trigonal Ga$_2$NbZr$_3$N$_2$ in P3m1, no. 156 (on the lattice of Ti3NbGa2N2) was studied in DFT (PBEsol), where its lowest optical phonon at the zone centre (negative if imaginary) equals 93.84 cm⁻¹. MoSi2-type Au2Al in I4/mmm (+1% biaxial strain in the (001) plane) was studied in DFT-LDA, where its lowest optical phonon at the zone centre (negative if imaginary) equals 104.5 cm⁻¹. Sn6SiO8 in F-43m (+2.25% shear strain between [110] and [001]) was studied in r2SCAN meta-GGA, where its lowest optical phonon at the zone centre (negative if imaginary) equals -47.59 cm⁻¹ and its mean electronic relative permittivity equals 4.932. tetragonal Be$_4$CsP$_3$ in P4/mmm, no. 123 was studied in PET-OMat-S (machine-learned potential), where its lowest optical phonon at the zone centre (negative if imaginary) equals 61.46 cm⁻¹.